DFT results

crystal & system & functional & remark & C_Q(¹⁷O) [MHz] \\
\hline
amorphous InGaZnO4 & O atom (bonded to 2 Ga and 1 Zn; 3.45 Å from the defect) at interstitial H (charge -1; as H on metal; nearest metals Zn at 1.6 Å, Ga at 1.9 Å, Zn at 2.7 Å, Zn at 3.0 Å and Zn at 3.6 Å) & LAK on r2SCAN geometries & such values missed their lab check; a learned potential made the glass; usually not the lowest form at this charge & 3.45 \\